DFT results

1. Hf1 In4 Ta1 (P4/mmm, No. 123): MS2 density of states within about 0.2 eV of the Fermi level 0.458 states/eV per atom
2. Ti1 V4 W1 (F4̄3m, No. 216), +1% biaxial strain in the (001) plane: HSEsol (remark: doubtful: the cells may differ in a second way, such as a distortion that only some of them made, so their differences needn't come from the stated change) density of states within about 0.2 eV of the Fermi level 0.735 states/eV per atom, energy relative to the unstrained cell -4.062 meV/atom, mean in-plane stress, positive in tension 0.161 GPa
3. C1 Mo2 (P3̄m1, No. 164): PBEsol density of states within about 0.2 eV of the Fermi level 0.472 states/eV per atom, mean Fermi velocity 6.393 10⁵ m/s
4. Co4 Fe1 Mn3 (Im3̄m, No. 229): LDA density of states within about 0.2 eV of the Fermi level 0.968 states/eV per atom, spin polarisation near the Fermi level 48.78 %, largest spin moment on one atom 2.670 μB
5. Ag1 Au1 Pd1 Sn2 (P3m1, No. 156), on the lattice of PdAuCuSn2: r²SCAN density of states within about 0.2 eV of the Fermi level 0.276 states/eV per atom, Drude plasma energy (mean over directions) 5.970 eV, Drude plasma energy (in the basal plane) 6.584 eV, Drude plasma energy (along c) 4.497 eV, resistivity times mean free path, ρλ (mean over directions) 14.08 10⁻¹⁶ Ω m², resistivity times mean free path, ρλ (in the basal plane) 11.97 10⁻¹⁶ Ω m²
6. Au2 Ta3 (I4/mmm, No. 139): WC density of states within about 0.2 eV of the Fermi level 0.612 states/eV per atom
7. ordered Mn₂Ga₀.₅Al₀.₅ (Cmmm, No. 65), -3.6% biaxial strain in the (001) plane: SCAN+rVV10 density of states within about 0.2 eV of the Fermi level 0.941 states/eV per atom
8. Ga2 Ge1 (C2/m, No. 12): LDA (VWN) (remark: doubtful: the cells may differ in a second way, such as a distortion that only some of them made, so their differences needn't come from the stated change) density of states within about 0.2 eV of the Fermi level 0.417 states/eV per atom, mean Fermi velocity 11.79 10⁵ m/s
9. TaIr (Cmmm): LDA density of states within about 0.2 eV of the Fermi level 0.763 states/eV per atom, mean Fermi velocity 4.686 10⁵ m/s
10. TiRhCo2 (I4/mmm), at 4.5 GPa: LDA density of states within about 0.2 eV of the Fermi level 1.111 states/eV per atom, mean Fermi velocity 2.412 10⁵ m/s
11. Hf4 Rh1 Zn1 (P4/mmm, No. 123), +1% biaxial strain in the (001) plane: PBEsol density of states within about 0.2 eV of the Fermi level 0.612 states/eV per atom, energy relative to the unstrained cell 1.929 meV/atom, mean in-plane stress, positive in tension 1.776 GPa
12. P1 W2 (I4/mcm, No. 140), on the lattice of W2B: r²SCAN density of states within about 0.2 eV of the Fermi level 0.504 states/eV per atom
13. A15 V3Ga (Pm-3n): HISS density of states within about 0.2 eV of the Fermi level 1.070 states/eV per atom
14. Sc2 Si3 (Imm2, No. 44): r²SCAN density of states within about 0.2 eV of the Fermi level 0.343 states/eV per atom, Drude plasma energy (mean over directions) 2.791 eV, resistivity times mean free path, ρλ (mean over directions) 29.76 10⁻¹⁶ Ω m²
15. NbTi3C2 (Pm): HSEsol density of states within about 0.2 eV of the Fermi level 0.501 states/eV per atom
16. Ge1 Pt2 (P6₃/mmc, No. 194): LDA density of states within about 0.2 eV of the Fermi level 0.478 states/eV per atom
17. Al1 C4 Hf2 Zr1 (Pmmm, No. 47): HSE06 density of states within about 0.2 eV of the Fermi level 0.294 states/eV per atom
18. Hf3Se4Te2 (C2/m), -4.5% biaxial strain in the (100) plane, other dimensions held: r²SCAN+rVV10 density of states within about 0.2 eV of the Fermi level 0.143 states/eV per atom
19. ordered AuGa₀.₂₅Al₀.₇₅ (P4/mmm, No. 123), on the lattice of Rh4GaAl3: PBEsol density of states within about 0.2 eV of the Fermi level 0.294 states/eV per atom
20. V4WRu (Cmmm), -3% biaxial strain in the (001) plane, other dimensions held: PBEsol density of states within about 0.2 eV of the Fermi level 0.472 states/eV per atom, energy relative to the unstrained cell 45.91 meV/atom, mean in-plane stress, positive in tension -19.78 GPa
21. Al2 B1 Ga2 Sb5 (R3m, No. 160): PBEsol density of states within about 0.2 eV of the Fermi level 0.035 states/eV per atom, shear modulus (Hill average) 32.18 GPa, Young's modulus (Hill average) 81.42 GPa, elastic constant C11 101.3 GPa, elastic constant C12 35.83 GPa, elastic constant C13 31.10 GPa
22. Ni2Al (Cmc21), at 10 GPa: PBEsol density of states within about 0.2 eV of the Fermi level 0.710 states/eV per atom
23. vanadium diantimonide (I4/mcm, No. 140): PBEsol density of states within about 0.2 eV of the Fermi level 0.837 states/eV per atom
24. Ta1 W1 (Fd3̄m, No. 227): MS-B86bl density of states within about 0.2 eV of the Fermi level 0.696 states/eV per atom